Computed values

Formula & Symmetry & Case & observed & Method & Result \\
\hline
AgReO4 & I41/a & - & formation enthalpy -736.38 kJ/mol & SevenNet-0 (machine-learned potential) & heat of formation -1.28 eV per atom \\
Zr$_{2}$Au(101) surface & I4/mmm & 6.3 Å film & - & MACE-MPA-0 (machine-learned potential) & surface energy 1.72 J m-2 \\
BaSrTi$_{2}$O$_{6}$ & I4mm & - & Ba0.5Sr0.5TiO3 (alloy, Pm-3m): optical gap 3.2 eV (film, spin-coated at 8000 rpm on Si(100), annealed 850 C, reflectance Tauc plot) & LDA+U & theoretical largest E$_{g}$ near the Fermi energy 2.245 eV; theoretical occupied-unoccupied gap 2.245 eV \\
LaRuSi & P4/nmm & Ni substituting for Ru, 1 in 8 & - & PBEsol & near-Fermi-level density of states (DOS, window half-width ≈ 0.4 eV) 0.631 states/eV per atom \\
WC-type NbN & - & neutral vacancy on the N sublattice, 36-atom cell & - & PBEsol & near-Fermi-level density of states (DOS, window half-width ≈ 0.4 eV) 0.253 states/eV per atom \\
ScInTa$_{2}$O$_{8}$ & P2 & - & - & r2SCAN & InTaO$_{4}$–ScTaO$_{4}$ mixing energy (P2/c endmembers as reference) 3.976 meV per atom \\
ordered Sn$_{0.5}$Ge$_{0.5}$O$_{2}$(100) surface & P$\bar{4}$2$_{1}$m & 9.2 Å film & - & PBE0@PBE & theoretical energy band gap 4.02 eV \\
Ge3Si3N8 & C2 & - & - & rSCAN & theoretical largest E$_{g}$ near the Fermi energy 3.274 eV; theoretical occupied-unoccupied gap 3.274 eV \\